compound, case, functional, remark, "Ir 4f7/2 BE (vs. E_F, one-point calibration to experiment) [eV]", Ir 4f7/2 relative binding energy (substrate line set to zero) [eV]
"O-covered Ir(111) (0.25 ML, fcc sites, 2×2)", "surface Ir atom (bonded to 9 Ir, and to Br of the adsorbate; 1.2 Å below the adsorbate-free surface's top heavy atom; one of 2 alike) beside reacted Br2 (split into 2 × Br (on Ir)), areal coverage of 0.98 per square nanometer", PBEsol ΔSCF on r2SCAN+rVV10 geometries, other products may be lower, 60.55, -0.26